Simulation summary

crystal & case & functional & remark & low end of the range for log10 of the rate of uptake on H-capped SiGe normalised to that on Al2O3 at 400 °C & low end of the range for log10 of the rate of uptake on H-capped SiGe normalised to that on Al2O3 at 500 °C & low end of the range for log10 of the rate of uptake on H-capped SiGe normalised to that on Al2O3 at 600 °C & high end of the range of log10 uptake rate ratios for H-capped SiGe over Al2O3 at 400 °C & high end of the range of log10 uptake rate ratios for H-capped SiGe over Al2O3 at 500 °C & high end of the range of log10 uptake rate ratios for H-capped SiGe over Al2O3 at 600 °C \\
\hline
Si0.5Ge0.5(100)-(2×1), with one H on each dimer atom versus amorphous Al2O3 with 7.2 OH per nm² & initial uptake of SiH2Cl2 with no inhibitor, precursor at 10 Pa & transition-state theory on rev-vdW-DF2//r2SCAN+rVV10 (no better than guessing on published processes) & this method missed its lab check on sticking probabilities; first steps on ideal surfaces, not a film's selectivity; one patch of a glass that a learned potential made; the limits are for a further step that takes 1 s or no time; the slab has a lower form; this approach missed its lab check on selectivity; uptake on Al2O3 may be too high & -12.8 & -11.1 & -9.7 & -10.4 & -8.9 & -7.8 \\